Relaxed structures from a DFT study of these cases:
- interstitial S in Ru2Al3 (I4/mmm)
- a neutral Al vacancy in Ru2Al3 (I4/mmm); the lowest of the inequivalent Al sites
- S trapped at a vacancy of Al in Ru2Al3 (I4/mmm); the lowest of the inequivalent Al sites
- a neutral Ru vacancy in Ru2Al3 (I4/mmm)
- S trapped at a vacancy of Ru in Ru2Al3 (I4/mmm)
- S migration by the interstitial mechanism in Ru2Al3 (I4/mmm)

They can include metastable forms, forms that only their symmetry keeps from distorting, and reference structures, such as a clean host or a free molecule. Many lattices were held, and may come from another functional. Learned potentials proposed many of the starting structures, and made any amorphous part.

A supercell (75 Al, 50 Ru and 1 S atoms), relaxed in r2SCAN:
126
Lattice="7.6993 -7.6993 -7.1388 7.6993 7.6993 7.1388 -7.6993 -7.6993 7.1388" pbc="T T T"
Ru 6.152 -6.162 -5.63
Ru 9.239 -6.145 -5.63
Al 7.687 -7.67 -4.382
Al 3.091 -9.251 -2.757
Al 6.151 -9.21 -2.796
Al 3.092 -6.188 -2.758
Al 6.142 -6.134 -2.782
Al 9.239 -6.121 -2.798
Al 3.083 -3.079 -2.776
Al 6.147 -3.079 -2.772
Al 9.239 -3.079 -2.785
Ru 7.671 -7.647 -1.554
Ru 4.627 -7.696 -1.51
Ru 4.614 -4.617 -1.513
Ru 7.69 -4.604 -1.525
Ru 10.788 -4.604 -1.525
Al 3.087 -9.246 -0.001
Al 6.152 -9.182 0
Al 0.007 -6.161 0
Al 3.073 -6.161 -0.001
Al 6.153 -6.134 -0.001
Al 9.239 -6.028 0
Al 0.015 -3.079 0
Al 3.065 -3.079 0
Al 6.157 -3.079 -0.001
Al 9.239 -3.08 0
Al 9.239 -0.131 0
Al 6.153 -0.025 0
Al 12.325 -0.024 0
Ru -1.573 -10.778 1.51
Ru 1.54 -10.778 1.506
Ru -1.547 -7.696 1.509
Ru 1.54 -7.713 1.508
Ru 4.627 -7.696 1.509
Ru -1.534 -4.617 1.512
Ru 1.54 -4.627 1.532
Ru 4.614 -4.617 1.512
Ru 7.69 -4.604 1.524
Ru 10.788 -4.604 1.524
Ru 7.69 -1.555 1.524
Ru 10.788 -1.555 1.524
Ru -1.534 -1.541 1.512
Ru 1.54 -1.531 1.532
Ru 4.614 -1.541 1.512
Ru 4.627 1.538 1.509
Ru 7.67 -7.647 1.553
Ru 7.669 1.488 1.554
Ru 10.808 1.488 1.554
Al -0.012 -12.306 2.756
Al -0.012 -9.251 2.756
Al 3.092 -9.251 2.756
Al 6.15 -9.21 2.795
Al -0.012 -6.188 2.757
Al 3.092 -6.188 2.757
Al 6.142 -6.134 2.781
Al 9.239 -6.121 2.797
Al -0.004 -3.079 2.775
Al 3.084 -3.079 2.775
Al 6.146 -3.079 2.771
Al 9.239 -3.079 2.784
Al 3.092 0.03 2.756
Al 6.142 -0.025 2.781
Al 9.239 -0.038 2.797
Al 12.336 -0.025 2.781
Al 9.238 2.996 2.825
Al 1.54 -7.737 4.341
Al 1.54 -4.703 4.314
Al -1.549 -4.648 4.343
Al 4.629 -4.648 4.343
Al 1.54 -1.456 4.313
Al 4.628 -1.511 4.343
Al -4.607 -7.67 4.381
Al -1.557 -7.725 4.357
Al 4.637 -7.724 4.357
Al 7.687 -7.67 4.381
Al -4.607 -4.607 4.382
Al 7.687 -4.607 4.382
Al 7.687 -1.551 4.382
Al 7.687 1.511 4.381
Al 4.637 1.565 4.357
Al 4.632 4.62 4.366
Al 7.695 4.62 4.363
Ru -0.039 -3.079 5.535
Ru 3.119 -3.079 5.535
Ru -0.009 -9.254 5.614
Ru 3.089 -9.254 5.614
Ru -3.085 -9.24 5.626
Ru -3.072 -6.162 5.628
Ru -0.03 -6.211 5.584
Ru 3.109 -6.211 5.584
Ru 6.152 -6.162 5.629
Ru 9.239 -6.145 5.629
Ru -3.047 -3.079 5.627
Ru 6.126 -3.079 5.628
Ru 9.239 -3.079 5.631
Ru 6.152 0.003 5.629
Ru 9.239 -0.014 5.629
Ru 3.108 0.052 5.585
Ru 6.165 3.082 5.626
Ru 9.239 3.072 5.606
Al -7.692 -7.696 7.138
Al -4.627 -7.696 7.138
Al 1.54 -5.224 7.139
Al -1.548 -4.676 7.138
Al 4.627 -4.676 7.138
Al -4.612 -4.612 7.138
Al 7.692 -4.612 7.138
S 1.541 -3.083 7.138
Al 4.627 -1.483 7.138
Al 7.692 -1.547 7.138
Al 1.54 -0.938 7.139
Al 4.626 1.565 7.138
Al 4.622 4.62 7.138
Ru -3.047 -3.079 8.649
Ru -0.04 -3.079 8.742
Ru 3.119 -3.079 8.742
Ru 3.109 0.052 8.692
Al -4.607 -4.607 9.895
Al -1.549 -4.648 9.934
Al 4.629 -4.648 9.934
Al 4.628 -1.511 9.934
Al 4.637 1.566 9.919
Al 4.632 4.62 9.91
Al 1.54 -1.456 9.964
Ru 1.54 -1.531 12.745
Ru -1.534 -1.541 12.765

A supercell (74 Al, 50 Ru and 1 S atoms), relaxed in r2SCAN:
125
Lattice="7.6993 -7.6993 -7.1388 7.6993 7.6993 7.1388 -7.6993 -7.6993 7.1388" pbc="T T T"
Ru 6.159 -6.158 -5.624
Al 7.698 -7.697 -4.368
Al 3.08 -9.235 -2.772
Al 3.08 -6.227 -2.808
Al 6.153 -6.152 -2.78
Al 6.228 -3.079 -2.808
Al 9.236 -3.079 -2.772
S 3.081 -3.079 -2.599
Ru 4.564 -4.563 -1.578
Ru 4.626 -7.686 -1.513
Ru 7.694 -7.693 -1.517
Ru 7.686 -4.625 -1.513
Al 3.08 -9.238 -0.001
Al 0.002 -6.158 0.003
Al 3.08 -6.162 -0.003
Al 6.16 -6.158 0.003
Al 6.164 -3.079 -0.003
Al 9.239 -3.079 -0.001
Al 0.002 -0.001 0.003
Al 6.16 -0.001 0.003
Al 3.081 -3.08 0.103
Ru -1.553 -10.779 1.542
Ru 1.539 -10.779 1.515
Ru -1.54 -7.701 1.514
Ru 1.541 -7.696 1.507
Ru 4.62 -7.696 1.507
Ru -1.536 -4.619 1.507
Ru 1.539 -4.622 1.503
Ru 4.623 -4.621 1.502
Ru 7.698 -4.619 1.507
Ru -1.536 -1.54 1.507
Ru 1.538 -1.537 1.503
Ru 4.623 -1.537 1.503
Ru 7.698 -1.54 1.507
Ru 10.78 -1.538 1.515
Ru 1.541 1.538 1.507
Ru 4.62 1.538 1.507
Ru 7.702 1.542 1.514
Ru 10.78 1.554 1.542
Al 0.012 -12.336 2.76
Al 0.012 -9.222 2.761
Al 3.081 -9.237 2.771
Al 6.149 -9.222 2.76
Al -0.001 -6.161 2.771
Al 3.081 -6.16 2.767
Al 6.162 -6.161 2.77
Al 9.223 -6.148 2.761
Al 0 -3.079 2.767
Al 3.081 -3.079 2.798
Al 6.162 -3.079 2.767
Al 9.238 -3.079 2.771
Al 3.081 0.002 2.767
Al 6.162 0.002 2.771
Al 9.223 -0.012 2.76
Al 12.337 -0.011 2.76
Al -4.619 -7.631 4.331
Al 7.632 4.62 4.331
Al -1.547 -7.707 4.359
Al 1.542 -7.696 4.369
Al 4.62 -7.696 4.369
Al -4.619 -4.624 4.367
Al -1.536 -4.618 4.369
Al 1.541 -4.619 4.367
Al 4.62 -4.619 4.367
Al 7.697 -4.619 4.369
Al -1.536 -1.54 4.369
Al 1.541 -1.539 4.367
Al 4.62 -1.54 4.367
Al 7.697 -1.541 4.369
Al 1.541 1.537 4.369
Al 4.62 1.537 4.369
Al 7.708 1.548 4.359
Al 4.624 4.62 4.367
Ru -3.135 -9.295 5.561
Ru -0.013 -9.233 5.626
Ru 3.081 -9.24 5.623
Ru -3.073 -6.173 5.627
Ru -0.005 -6.165 5.621
Ru 3.081 -6.166 5.628
Ru 6.167 -6.165 5.622
Ru -3.08 -3.079 5.623
Ru -0.006 -3.079 5.628
Ru 3.08 -3.079 5.616
Ru 6.167 -3.079 5.628
Ru 9.241 -3.08 5.623
Ru 3.08 0.007 5.628
Ru 6.166 0.007 5.622
Ru 9.235 0.014 5.626
Ru 3.08 3.081 5.623
Ru 6.174 3.075 5.626
Ru 9.296 3.136 5.56
Al -4.618 -7.696 7.136
Al 1.544 -7.692 7.14
Al 4.617 -7.691 7.14
Al -4.619 -4.62 7.138
Al -1.531 -4.616 7.14
Al 1.53 -4.63 7.13
Al 4.63 -4.63 7.13
Al 7.692 -4.616 7.14
Al -1.531 -1.543 7.14
Al 1.53 -1.529 7.13
Al 4.631 -1.529 7.13
Al 7.693 -1.543 7.14
Al 1.544 1.533 7.14
Al 4.617 1.533 7.14
Al 4.621 4.62 7.138
Al 7.697 4.62 7.136
Ru 3.081 -3.08 8.552
Ru -3.077 -3.079 8.654
Ru 0.015 -3.079 8.681
Ru 0.003 -0.001 8.653
Ru 3.081 -0.014 8.681
Ru 3.081 3.078 8.654
Al -4.619 -4.621 9.909
Al -1.55 -4.636 9.899
Al 1.557 -4.602 9.915
Al 4.603 -4.603 9.915
Al 1.558 -1.557 9.915
Al 4.604 -1.556 9.915
Al 4.637 1.552 9.899
Al 4.622 4.62 9.909
Al 0.008 -0.007 11.498
Ru 1.597 -1.595 12.7
Ru -1.526 -1.534 12.765
Ru 1.535 1.526 12.765

A supercell (75 Al, 49 Ru and 1 S atoms), relaxed in r2SCAN:
125
Lattice="7.6993 -7.6993 -7.1388 7.6993 7.6993 7.1388 -7.6993 -7.6993 7.1388" pbc="T T T"
Ru 6.122 -9.136 -5.563
S 5.781 -6.541 -5.301
Al 3.064 -12.327 -2.762
Al 3.052 -6.135 -2.761
Al 9.257 -6.134 -2.793
Al 6.184 -3.061 -2.793
Al 9.228 -3.089 -2.798
Al 3.049 -3.046 -2.758
Al 2.972 -9.346 -2.678
Al 6.124 -6.193 -2.675
Ru 4.618 -4.613 -1.552
Ru 4.584 -7.734 -1.539
Ru 7.684 -4.634 -1.544
Ru 10.779 -4.615 -1.532
Al 12.197 -0.121 -0.092
Al 0.026 -12.291 -0.007
Al 0.006 -9.227 0.004
Al 3.071 -9.247 0.029
Al 3.076 -6.153 -0.004
Al 6.148 -6.17 0.01
Al 9.24 -6.156 -0.016
Al 3.087 -3.081 -0.005
Al 6.162 -3.077 -0.016
Al 9.218 -3.099 -0.026
Al 12.31 -3.074 -0.013
Al 0.091 -0.053 -0.04
Al 3.096 -0.013 -0.01
Ru 1.54 -10.778 1.514
Ru -1.54 -10.748 1.513
Ru -1.544 -7.666 1.511
Ru 1.536 -7.687 1.515
Ru 4.617 -7.701 1.516
Ru 7.696 -7.696 1.501
Ru -1.545 -4.57 1.515
Ru 1.534 -4.606 1.508
Ru 4.621 -4.621 1.501
Ru 7.688 -4.629 1.497
Ru 10.774 -4.614 1.504
Ru 10.751 -1.567 1.485
Ru 1.549 -1.539 1.5
Ru 4.626 -1.54 1.508
Ru 7.703 -1.543 1.504
Ru 1.57 1.541 1.513
Ru 4.651 1.537 1.51
Ru 7.748 1.536 1.515
Ru 10.882 1.504 1.577
Al 0.009 -12.308 2.735
Al 0.006 -9.215 2.77
Al 3.071 -9.246 2.773
Al 6.156 -6.162 2.762
Al 9.236 -6.155 2.759
Al -0.002 -6.139 2.765
Al 3.077 -6.149 2.758
Al 0.01 -3.067 2.771
Al 3.087 -3.081 2.76
Al 6.162 -3.081 2.759
Al 9.213 -3.105 2.751
Al 12.295 -3.081 2.789
Al 0.137 -0.036 2.823
Al 3.101 -0.004 2.776
Al 6.175 -0.003 2.768
Al 9.237 -0.023 2.789
Al 12.089 -0.228 2.991
Al 4.604 -7.713 4.342
Al -4.626 -7.686 4.364
Al -1.536 -7.682 4.364
Al 1.543 -7.683 4.357
Al -1.536 -4.612 4.37
Al 1.547 -4.62 4.366
Al 4.614 -4.609 4.359
Al 7.691 -4.626 4.369
Al -1.516 -1.567 4.377
Al 1.573 -1.57 4.381
Al 7.69 -1.554 4.377
Al 4.631 -1.545 4.364
Al 4.635 1.545 4.364
Al 7.706 1.545 4.37
Al 4.635 4.624 4.357
Al 7.697 4.628 4.366
Ru 3.055 -9.262 5.584
Ru -3.074 -9.236 5.61
Ru 0.004 -9.237 5.607
Ru 6.158 -9.216 5.643
Ru -3.078 -6.156 5.628
Ru 0.012 -6.154 5.631
Ru 3.102 -6.159 5.643
Ru 6.147 -6.17 5.62
Ru 9.221 -6.162 5.643
Ru -3.083 -3.093 5.637
Ru 0.01 -3.082 5.626
Ru 3.078 -3.073 5.615
Ru 6.156 -3.096 5.642
Ru 0.005 0 5.586
Ru 3.082 0.007 5.61
Ru 6.161 0.003 5.628
Ru 9.225 -0.002 5.637
Ru 6.164 3.093 5.631
Ru 9.236 3.091 5.626
Ru 9.207 -3.11 5.659
Al -1.529 -7.704 7.131
Al 1.545 -7.707 7.126
Al -4.609 -4.612 7.143
Al -1.527 -4.62 7.139
Al 1.563 -4.625 7.139
Al 4.565 -4.528 7.099
Al -1.534 -1.542 7.135
Al 1.537 -1.532 7.134
Al 4.606 -1.523 7.129
Al 4.613 1.552 7.131
Al 7.697 1.554 7.139
Al 7.693 4.643 7.139
Ru 0.012 -3.084 8.646
Ru 3.079 -3.07 8.639
Ru 3.078 0.008 8.647
Ru -3.069 -3.082 8.654
Al -4.597 -4.612 9.909
Al -1.521 -4.62 9.904
Al 1.552 -4.609 9.91
Al -1.531 -1.542 9.897
Al 1.537 -1.531 9.899
Al 4.614 -1.517 9.915
Al 4.615 1.557 9.906
Al 4.583 -4.482 9.961
Al 0.009 -0.004 11.498
Ru 1.545 -1.54 12.754

A supercell (75 Al, 49 Ru and 1 S atoms), relaxed in r2SCAN:
125
Lattice="7.6993 -7.6993 -7.1388 7.6993 7.6993 7.1388 -7.6993 -7.6993 7.1388" pbc="T T T"
Ru 6.16 -9.14 -5.592
Ru 9.141 -6.159 -5.592
Al 3.073 -9.245 -2.77
Al 3.015 -6.159 -2.791
Al 3.073 -3.073 -2.77
Al 9.246 -3.073 -2.77
Al 6.16 -3.015 -2.791
S 6.161 -6.159 -2.584
Ru 4.675 -7.644 -1.577
Ru 7.645 -7.644 -1.576
Ru 4.675 -4.674 -1.576
Ru 7.645 -4.674 -1.576
Ru 4.616 -10.763 -1.514
Ru 10.764 -4.615 -1.513
Al 0.107 -12.212 -0.059
Al 0.107 -0.106 -0.059
Al 12.213 -0.106 -0.059
Al 3.078 -12.31 -0.004
Al 0.009 -9.242 -0.004
Al 3.079 -9.24 0.008
Al 0.01 -6.159 -0.004
Al 3.07 -6.159 0.004
Al 0.009 -3.077 -0.004
Al 3.078 -3.078 0.008
Al 6.16 -3.069 0.004
Al 9.241 -3.077 0.008
Al 12.311 -3.076 -0.004
Al 3.078 -0.009 -0.004
Al 6.16 -0.01 -0.004
Al 9.242 -0.008 -0.004
Al 6.16 -6.159 0.092
Ru -1.54 -10.878 1.547
Ru 1.537 -10.781 1.517
Ru -1.54 -7.712 1.504
Ru 1.539 -7.7 1.515
Ru 4.62 -7.698 1.501
Ru -1.54 -4.606 1.504
Ru 1.539 -4.618 1.515
Ru 4.62 -4.619 1.501
Ru 7.7 -4.619 1.501
Ru 1.537 -1.536 1.517
Ru 4.619 -1.538 1.515
Ru 7.701 -1.538 1.514
Ru 10.783 -1.536 1.517
Ru 4.607 1.54 1.504
Ru 7.713 1.54 1.504
Ru 10.878 1.54 1.546
Al 0.038 -12.281 2.841
Al 3.084 -12.312 2.759
Al 0.007 -9.236 2.759
Al 3.084 -9.235 2.776
Al -0.006 -6.159 2.766
Al 3.08 -6.159 2.767
Al 6.16 -6.159 2.751
Al 0.007 -3.083 2.759
Al 3.084 -3.083 2.776
Al 6.16 -3.08 2.767
Al 9.235 -3.083 2.776
Al 12.313 -3.082 2.759
Al 0.038 -0.037 2.841
Al 3.084 -0.006 2.759
Al 6.16 0.007 2.766
Al 9.236 -0.006 2.758
Al 12.282 -0.037 2.841
Al -1.539 -1.604 4.348
Al 1.605 1.54 4.348
Al -4.614 -7.692 4.362
Al -1.54 -7.705 4.367
Al 1.535 -7.692 4.362
Al 4.628 -7.691 4.375
Al 7.692 -7.691 4.375
Al -4.614 -4.626 4.362
Al -1.54 -4.613 4.367
Al 1.535 -4.626 4.362
Al 4.628 -4.627 4.375
Al 7.692 -4.627 4.375
Al 1.547 -1.546 4.369
Al 4.627 -1.535 4.362
Al 7.693 -1.535 4.362
Al 4.613 1.54 4.367
Al 7.706 1.54 4.367
Al 4.627 4.615 4.362
Al 7.693 4.615 4.362
Ru -3.083 -9.255 5.625
Ru 0.004 -9.254 5.625
Ru 3.068 -9.251 5.6
Ru -3.076 -6.159 5.626
Ru -0.003 -6.159 5.626
Ru 3.081 -6.159 5.642
Ru 0.004 -3.064 5.625
Ru 3.068 -3.067 5.601
Ru 6.16 -3.08 5.642
Ru 9.252 -3.067 5.601
Ru 3.064 -0.004 5.625
Ru 6.16 0.003 5.627
Ru 9.255 -0.004 5.626
Ru 6.16 3.077 5.626
Ru 9.255 3.084 5.625
Ru 6.16 -6.159 5.768
Al -1.54 -4.609 7.135
Al 1.543 -4.611 7.135
Al 4.514 -4.513 7.08
Al -1.539 -1.549 7.143
Al 1.542 -1.541 7.147
Al 4.611 -1.543 7.135
Al 1.551 1.54 7.143
Al 4.61 1.54 7.135
Al 6.16 -6.159 8.432
Ru 0 0 8.64
Ru -3.08 -3.08 8.653
Ru 0.002 -3.08 8.653
Ru 3.083 -3.083 8.656
Ru 3.081 -0.001 8.653
Ru 3.081 3.082 8.654
Al -1.54 -4.626 9.905
Al 1.537 -4.613 9.897
Al -1.539 -1.539 9.906
Al 1.536 -1.536 9.915
Al 4.613 -1.536 9.898
Al 1.54 1.54 9.906
Al 4.626 1.54 9.905
Al 4.583 -4.582 9.98
Ru 1.553 -1.552 12.739
Ru -1.539 -1.538 12.781
Ru 1.539 1.54 12.781
